compound  space group  case  method  remark  result
tetragonal Ni8BC3  P422, no. 89  -  HSE06  -  calculated energy band gap 0.00 eV
tetragonal RuNi3Al4 (110) surface  P4/mmm, no. 123  10.4 Å film  HISS  -  E_vac − E_F 4.94 eV
KMnCl3  P-1  Cr substituting for Mn, 1 in 6  HSE06  -  calculated maximum gap around the Fermi energy 3.928 eV; calculated ε(lowest unoccupied) − ε(highest occupied) 3.928 eV; net spin magnetisation per cell 1 μB; largest atomic spin magnetic moment 4.467 μB
orthorhombic Pd3Te2 (110) surface  Cmcm, no. 63  3.7 Å film  r²SCAN  doubtful  density of states N(E) averaged over approximately E_F ± 0.2 eV 0.556 states/eV per atom